DFT results

formula	space group	system	method	remark	result	measured
MoSSe	-	sheet	PBEsol	-	mean in-plane Young's modulus of the sheet 123.7 N/m	-
In$_4$Cu$_7$Ni	P-3m1	-	PET-OMat-S (machine-learned potential)	-	formation energy 0.04 eV/atom	-
Co$_2$RhTa	P4/mmm	biaxial ε$_∥$ = -0.75%, (100) plane	PBEsol	-	density of states within about 0.2 eV of the Fermi level 0.851 states/eV per atom; mean Fermi velocity 3.061 10⁵ m/s; energy relative to the unstrained cell 1.987 meV/atom; mean in-plane stress, positive in tension -3.251 GPa	-
ZrHf$_3$S$_8$	C2/m	+3% uniaxial strain parallel to [001]	rev-vdW-DF2	-	volume 22.0 Å³/atom	-
Bi$_2$Rh	P2$_1$/c	biaxial ε$_∥$ = -1.5%, (001) plane	LDA	-	density of states within about 0.4 eV of the Fermi level 0.368 states/eV per atom	-
BaCaTi2O6	Fm-3m	biaxially strained by -2.4% in the (001) plane	PBEsol	-	energy relative to the unstrained cell 18.13 meV/atom; mean in-plane stress, positive in tension -10.26 GPa	-
Tl$_2$RbCsCl$_6$	F-43m	-	PET-OMat-S (machine-learned potential)	-	volume 36.0 Å³/atom	-
AuLa$_4$LiO$_8$	Cmmm	+1.5% uniaxial strain parallel to [001]	PET-OMat-S (machine-learned potential)	-	energy relative to the unstrained cell 2.345 meV/atom; uniaxial stress, positive in tension 3.354 GPa	-
Fe4Ni	Fmmm	-1.5% biaxial strain in the (001) plane	PET-OMat-S (machine-learned potential)	-	volume 11.2 Å³/atom	-
Sc3MnBC3	Cm	-	SevenNet-0 (machine-learned potential)	-	formation energy -0.54 eV/atom	-
Cu$_2$CN$_2$	I4/mmm	(100) plane strained biaxially by -2.25%, remaining dimensions unchanged	PBEsol	-	static dielectric constant 13.0	-
ZnCd$_2$Se$_3$	Imm2	in the Cd$_2$ZnS$_3$ lattice	PBE	-	hole mass (harmonic mean over directions) 0.206 m_e	-
Ge3Si	C2/m	-1.6% biaxial strain in the (100) plane	PBEsol	-	energy relative to the unstrained cell 6.694 meV/atom; mean in-plane stress, positive in tension -3.072 GPa	-
Ga$_2$La	P6/mmm	biaxial ε$_∥$ = +1%, (0001) plane	PBEsol	-	density of states within about 0.2 eV of the Fermi level 0.553 states/eV per atom; mean Fermi velocity 4.626 10⁵ m/s; energy relative to the unstrained cell 2.457 meV/atom; mean in-plane stress, positive in tension 1.721 GPa	-
Ru$_2$LaP$_2$	I4/mmm	in the LaNi$_2$P$_2$ lattice	PBEsol	-	mean distance to the nearest neighbour 2.454 Å; mean distance from the Ru site to its 4 nearest neighbours 2.306 Å	-
RuNb$_3$CN$_2$	I4mm	-	SevenNet-0 (machine-learned potential)	-	volume 12.1 Å³/atom	-
SnGe$_3$O$_8$	Immm	-	PET-OMat-S+D3(BJ) (machine-learned potential)	-	volume 10.3 Å³/atom	-
WMo3N2	Cm	-1.5% biaxial strain in the (001) plane	r2SCAN	-	longest distance from Mo to its first shell of neighbours 2.154 Å; strain normal to the (001) plane 1.673 %	-
SnGeSi$_2$O$_8$	Immm	-	r2SCAN+rVV10	-	calculated smallest direct gap 3.329 eV	-
NiAl$_3$	Pm-3m	-	PBE	-	volume 14.2 Å³/atom	-
PbTiBa$_2$O$_6$	Fm-3m	-	MACE-MPA-0 (machine-learned potential)	-	shear modulus (Hill average) 72.59 GPa; Young's modulus (Hill average) 183.8 GPa; elastic constant C11 226.8 GPa; elastic constant C12 83.01 GPa; elastic constant C44 73.04 GPa; Poisson's ratio (Hill average) 0.266	-
willemite-II Si3N4	I-43d	+1.5% uniaxial strain along [111], other dimensions held	PBEsol	doubtful: the k-points may have missed a band edge, or a crossing of bands	electron effective mass 0.70 m_e	Si3N4 (amorphous): electron mass = 0.5 m_e (film, approximate value)
caesium magnesium bromide	P6$_3$/mmc	in the CsCdBr$_3$ lattice	LDA	-	calculated smallest direct gap 3.796 eV	-
Ir$_4$InLiO$_8$	F-43m	-	PBE	-	calculated band gap 0.00 eV	-